{"compound": "gas-phase conversion of TaI5 to Ta(PH2)I4 via protonolysis by PH3 with release of HI", "method": "ωB97M-V//ωB97X-D3(BJ)", "remark": "this method missed its lab check on transition metals' reaction enthalpies", "reaction enthalpy ΔHr (298 K) [kJ mol⁻¹]": 63.2, "reaction free energy ΔG at 100 °C and 1 bar [kJ mol⁻¹]": 60.7, "reaction free energy ΔG at 200 °C and 1 bar [kJ mol⁻¹]": 59.4, "reaction free energy ΔG at 300 °C and 1 bar [kJ mol⁻¹]": 58.0, "reaction free energy ΔG at 400 °C and 1 bar [kJ mol⁻¹]": 56.3}
{"compound": "Sb-substituted Si site at the tetragonal MoSi2(110)–bcc Ta(110) coincidence-lattice interface", "system": "substituting for Si 1.2 Å from the interface plane, one solute atom per 1.06 nm², matched at 3:7 surface cells, rotated by 24.7°, Ta strained by 1.4% and -3.1%", "method": "DFT-r2SCAN", "remark": "not checked against measurements; an idealized interface, with no sites tried inside the Ta", "segregation energy relative to a substitutional site in bulk MoSi2 (negative = favorable segregation) [eV]": -0.27}
{"compound": "the gas-phase dissociative electron attachment e⁻ + SnMe3(OSiH3) → SnMe3 + SiH3O⁻", "method": "CCSD(T)//ωB97X-D3(BJ)", "remark": "not checked against measurements", "reaction threshold energy from thermochemistry at 0 K [eV]": 1.26}
{"compound": "hexagonal gallium nitride", "system": "Sc_Ga-N_i pair, in its lowest form at each charge", "method": "DD-r2SCAN", "remark": "not checked against measurements", "lowest principal value of the elastic dipole tensor for q = +1, EF = E_VBM (positive = expansive) [eV]": 11.6, "intermediate principal double-force moment of the defect (elastic dipole, positive = expansive), charge +1, Fermi level at the top of the valence band [eV]": 23.2, "largest principal elastic dipole component, q = +1, Fermi level referenced to and set at the VBM (positive sign for lattice dilation) [eV]": 32.6}